Within the Bethe-Salpeter equation (on r2SCAN's bands, from HSE06's gap), ScAlO3 perovskite [Pnma] (gap: HSE06) is found to have a photon energy of the first bright exciton (counted from HSE06's gap) of 5.97 eV.

Within the Bethe-Salpeter equation (on r2SCAN's bands, from HSE06's gap), vacancy-ordered double perovskite Cs2TeCl6 [Fm-3m] (gap: HSE06) is found to have a photon energy of the first bright exciton (counted from HSE06's gap) of 2.68 eV.

Within the Bethe-Salpeter equation (on r2SCAN's bands, from HSE06's gap), Li4TeCl2 [Fddd, #70] (gap: HSE06) is found to have a photon energy of the first bright exciton (counted from HSE06's gap) of 4.07 eV.

sulvanite-type Cu3TaTe4 (gap: HSE06) was studied in the Bethe-Salpeter equation (on r2SCAN's bands, from HSE06's gap), where its photon energy of the first bright exciton (counted from HSE06's gap) equals 2.12 eV.

Within the Bethe-Salpeter equation (on r2SCAN's bands, from HSE06's gap), CuAlBr4 [P-42c, #112] (gap: HSE06) is found to have a photon energy of the first bright exciton (counted from HSE06's gap) of 3.36 eV.